Computed values

YClBr2 (C2/m), sheet, 2 layers by HSE06+D3(BJ) → theoretical energy band gap 5.26 eV